formula, space group, system, functional, result, measured
PbHf2N3, R-3m, -, r2SCAN+rVV10, calculated density 11.30 g/cc; decomposition energy ΔEd (compound minus competing phases) 77 meV per atom; energy of cohesion 6.58 eV per atom; Fermi-level density of states 0.08 per eV per atom, -
takedaite (Ca3(BO3)2), -, -, r2SCAN+rVV10, calculated density 3.17 g/cc; decomposition energy ΔEd (compound minus competing phases) -60 meV per atom; energy of cohesion 6.50 eV per atom, "density 3.1 g/cm³ (takedaite, measured specific gravity)"
WReAl, P4/nmm, -, r2SCAN, calculated density 14.77 g/cc; decomposition energy ΔEd (compound minus competing phases) 172 meV per atom; energy of cohesion 6.46 eV per atom; Fermi-level density of states 0.46 per eV per atom, -
RbNbMoO6, R3m, -, r2SCAN, calculated density 4.85 g/cc; decomposition energy ΔEd (compound minus competing phases) 116 meV per atom; energy of cohesion 5.70 eV per atom, -
CaLu2C6, C2/m, non-spin-polarized, r2SCAN, calculated density 6.34 g/cc; energy of cohesion 6.52 eV per atom; Fermi-level density of states 0.17 per eV per atom, -
Li5H3(OH)2, I4/mmm, -, r2SCAN+D4, calculated density 1.27 g/cc; decomposition energy ΔEd (compound minus competing phases) 53 meV per atom, -
CdI2-type GeI2, P-3m1, -, rev-vdW-DF2, calculated density 5.06 g/cc; decomposition energy ΔEd (compound minus competing phases) -135 meV per atom, -
Ti2RhB2, P4/mbm, -, r2SCAN, calculated density 6.65 g/cc; decomposition energy ΔEd (compound minus competing phases) 54 meV per atom; energy of cohesion 6.38 eV per atom; Fermi-level density of states 0.48 per eV per atom, -